DFT results

Formula	Space group	Functional	Result
Sn5CdS6	C2/m	DFT (PBEsol)	shear modulus (Hill average) 25.61 GPa; Young's modulus (Hill average) 67.15 GPa; Poisson's ratio (Hill average) 0.311; longitudinal speed of sound in a polycrystal 4.173 km/s; transverse speed of sound in a polycrystal 2.184 km/s; elastic Debye temperature 255.2 K
Nb3IrPt2	P4/mmm	PET-OMat-S (machine-learned potential)	shear modulus (Hill average) 106.9 GPa; Young's modulus (Hill average) 277.2 GPa; elastic constant C11 428.1 GPa; elastic constant C12 86.04 GPa; elastic constant C13 154.9 GPa; elastic constant C33 394.9 GPa
MoRu2Al	P4/mmm	PET-OMAD-S (machine-learned potential)	shear modulus (Hill average) 117.3 GPa; Young's modulus (Hill average) 304.4 GPa; elastic constant C11 344.6 GPa; elastic constant C12 200.2 GPa; elastic constant C13 201.9 GPa; elastic constant C33 363.4 GPa
Li4Sr3SnSiN6	Cm	MACE-MPA-0 (machine-learned potential)	shear modulus (Hill average) 41.87 GPa; Young's modulus (Hill average) 105.8 GPa; Poisson's ratio (Hill average) 0.264; longitudinal speed of sound in a polycrystal 5.559 km/s; transverse speed of sound in a polycrystal 3.148 km/s; elastic Debye temperature 436.0 K
In2AlGaSe4	P1	SevenNet-l3i5 (machine-learned potential)	shear modulus (Hill average) 11.02 GPa; Young's modulus (Hill average) 27.91 GPa; highest zone-centre vibration of the computed cell 355.9 cm⁻¹; energy of mixing from InAlSe2 and InGaSe2 in the Cc structure 1.380 meV/atom; Poisson's ratio (Hill average) 0.266; longitudinal speed of sound in a polycrystal 2.701 km/s
GaBP2	P3m1	PET-OMAD-S+D3(BJ) (machine-learned potential)	shear modulus (Hill average) 66.90 GPa; Young's modulus (Hill average) 167.9 GPa; elastic constant C11 195.5 GPa; elastic constant C12 64.97 GPa; elastic constant C13 55.44 GPa; elastic constant C33 298.0 GPa
Ag4Al4S5O3	P1	MACE-MPA-0 (machine-learned potential)	shear modulus (Hill average) 17.52 GPa; Young's modulus (Hill average) 46.91 GPa; highest zone-centre vibration of the computed cell 825.7 cm⁻¹; energy of mixing from AgAlO2 and AgAlS2 in the Pna21 structure 22.69 meV/atom; Poisson's ratio (Hill average) 0.339; longitudinal speed of sound in a polycrystal 4.174 km/s
TaNbC2	P-6	PET-MAD-S 1.6 (machine-learned potential)	shear modulus (Hill average) 137.1 GPa; Young's modulus (Hill average) 349.9 GPa; elastic constant C11 413.6 GPa; elastic constant C12 208.0 GPa; elastic constant C13 127.8 GPa; elastic constant C33 600.8 GPa